Calculated properties

crystal & space group & functional & remark & result \\
\hline
TlSeO$_{4}$ & R32, rhombohedral & DFT-HSE06 & - & theoretical band gap 2.93 eV \\
cobalt(II) fluorosulfate & P$\bar{3}$, trigonal & r2SCAN+U+rVV10 & - & EFG V$_{zz}$ (Co) 9.55 ×10²¹ V/m²; electric field gradient asymmetry η at the cobalt nucleus 0.00; Co quadrupolar coupling magnitude 97.0 MHz; highest nuclear quadrupole resonance frequency of cobalt 20.8 MHz; EFG V$_{zz}$ (S) 7.99 ×10²¹ V/m²; electric field gradient asymmetry η at the sulfur nucleus 0.00 \\
intermetallic Th$_{3}$Bi$_{4}$ & I$\bar{4}$3d, cubic & r2SCAN+rVV10 & - & first-order pressure coefficient of the electronic gap -16.6 meV/GPa; theoretical slope of E$_{g}$ versus the natural logarithm of volume 1.28 eV; theoretical volume deformation potential of the minimum direct band gap 0.22 eV; bulk modulus (K) 76.9 GPa \\
scandium iridium oxide (Sc$_{3}$IrO) & Pm$\bar{3}$m, cubic & DFT-r2SCAN & - & real dielectric function ε$_{1}$(633 nm) 0.47; imaginary part of the dielectric function at 633 nm 13 \\
Rb2Sb2OF10 & P21/c & r2SCAN shifted to the HSE06 gap & - & static index of refraction (electronic only) 1.45; electronic dielectric constant 2.10; RI at 589 nm 1.46; Δn (long-wavelength limit) 0.009; birefringence (λ = 589 nm) 0.010; Abbe coefficient 80 \\
thallium vanadium fluoride (Tl$_{3}$VF$_{6}$) & R$\bar{3}$m, rhombohedral & r2SCAN+U shifted to the HSE06 gap & - & static index of refraction (electronic only) 1.73; electronic dielectric constant 2.98; RI at 589 nm 1.75; Δn (long-wavelength limit) 0.016; birefringence (λ = 589 nm) 0.018; Abbe coefficient 39 \\
intermetallic SrIrSn & C2/m, monoclinic & DFT-r2SCAN & - & mean Sr Bader volume 20.2 Å³; mean Ir Bader volume 28.1 Å³; mean Sn Bader volume 30.9 Å³ \\
cesium sodium protactinium bromide (CsNaPaBr$_{6}$) & P$\bar{3}$1c, trigonal & r2SCAN+rVV10 & - & magnetic moment 0.11 μB per atom \\
MgSr$_{2}$SbAs & Cmc2$_{1}$, orthorhombic & r2SCAN+rVV10 & - & modulus of rigidity 25.5 GPa; modulus of elasticity 63.3 GPa; Poisson's ratio 0.24; density 4.22 g/cm3; bulk modulus (K) 40.1 GPa; A^U 0.36 \\
CrGeMoO6 & P42nm & r2SCAN+U & - & maximum sphere-projected spin moment 2.39 μB; splitting between spin-up and spin-down bands averaged over the top 1 eV of filled states 0.046 eV; avg. spin splitting (CBM to CBM + 1 eV) 0.039 eV; stabilization energy of the best altermagnetic state over the best competing magnetic state 2.6 meV per magnetic atom \\
intermetallic Hf$_{6}$CoPt$_{2}$ & Amm2, orthorhombic & DFT-r2SCAN & - & heat of formation -0.57 eV atom⁻¹ \\
intermetallic Ta$_{3}$Pt$_{4}$ & I4/mmm, tetragonal & DFT-r2SCAN & metallic, and in good metals electrons carry most of the heat & Pugh's ductility index (B/G) 2.81; longitudinal wave speed c$_{L}$ 4.47 km s⁻¹; speed of sound (transverse waves) 2.19 km s⁻¹; average sound velocity 2.46 km s⁻¹; Debye temperature 288 K; minimum lattice thermal conductivity 0.76 W/m-K \\